Compound	Symmetry	Theory	Result
CaNiGa₅ intermetallic	P4/mmm	r2SCAN	average partial charge on calcium by Bader partitioning 1.23 e; average partial charge on nickel by Bader partitioning -0.58 e; average partial charge on gallium by Bader partitioning -0.13 e
NaV₂AsO₈	C2/m	r2SCAN	per-atom electron population of the occupied O(2p) states 4.8; centroid of the occupied O 2p PDOS (E_VBM = 0) -2.40 eV